First-principles data

Formula	Space group	System	Theory	Remark	Result	experimental value
potassium lanthanum titanium oxide (KLaTi2O6)	Amm2	-	DFT-PBEsol	-	calculated smallest direct gap 2.022 eV	-
In2B2N3P	Amm2	-	DFT-PBEsol	-	density of states within about 0.2 eV of the Fermi level 0.398 states/eV per atom	-
Sr3Ti4Cr2O15	C2	-	DFT-r2SCAN	-	net magnetic moment 0.17 μB/atom	-
bismuth iron aluminum oxide (BiFe2AlO6)	R3	ε_biax = -2.4% in the (0001) plane	SCAN	-	calculated band gap 1.30 eV	-
niobium zirconium molybdenum oxide (Nb2ZrMoO8)	Pmm2	uniaxial strain ∥ [010]: +1.5%	DFT-PBEsol	-	longest distance from O to its first shell of neighbours 2.582 Å; mean transverse strain -0.224 %	-
Ge1 In2 O7 Si1	Cm	-	DFT-HSE06	-	calculated smallest direct gap 4.384 eV	-
Ge2BiSbS5	R3m	-0.8% uniaxial strain along [0001]	rev-vdW-DF2	-	lattice constant a 3.874 Å; lattice constant c 48.48 Å; density 5.030 g/cm³; mean distance to the nearest neighbour 2.644 Å; shortest distance from S to its first shell of neighbours 2.529 Å; longest distance from S to its first shell of neighbours 3.001 Å	-
HgZnSe2	P-3m1	-	PET-OMAD-S+D3(BJ) (machine-learned potential)	-	bulk modulus 34 GPa	-
gallium aluminum arsenide (Ga2AlAs3)	Imm2	ε_biax = +0.75% in the (001) plane	PET-OMAD-S (machine-learned potential)	-	energy relative to the unstrained cell 0.774 meV/atom; mean in-plane stress, positive in tension 0.720 GPa	-
Pb4MoWCr2O12	I4/mmm	-	MACE-MPA-0 (machine-learned potential)	not the ground state	volume 13.1 Å³/atom	-
anti-Ruddlesden-Popper Ca4Sb2O	I4/mmm	-	PET-OMAD-S (machine-learned potential)	-	lowest optical phonon at the zone centre (negative if imaginary) 75.68 cm⁻¹	-
cesium sodium cobalt fluoride (Cs2NaCoF6)	R-3m	(0001) biaxial strain, ε∥ = +1%, ε⊥ = 0	r2SCAN+rVV10	-	largest spin moment on one atom 3.118 μB; energy relative to the unstrained cell 0.994 meV/atom; mean in-plane stress, positive in tension 0.947 GPa	-
Ge1 Pt1 Ru1 Si1	Pm	-	SevenNet-l3i5 (machine-learned potential)	-	bulk modulus 169 GPa	-
bcc Mo	-	ε_biax = +0.8% in the (001) plane	DFT-PBE	-	density 10.01 g/cm³; mean distance to the nearest neighbour 2.745 Å; shortest distance from Mo to its first shell of neighbours 2.745 Å; longest distance from Mo to its first shell of neighbours 2.745 Å; strain normal to the (001) plane -0.492 %	unstrained Mo (bcc, Im-3m): density = 10.22 g/cm³ (293 K)
orthorhombic ZnSb	-	uniaxial ε_[100] = +2%, ε⊥ = 0	MACE-MPA-0+D3(BJ) (machine-learned potential)	-	energy relative to the unstrained cell 2.435 meV/atom; uniaxial stress, positive in tension 1.592 GPa	-
Zr2TiMoSi8	P2	-	DFT-PBE	-	density of states within about 0.4 eV of the Fermi level 0.332 states/eV per atom	-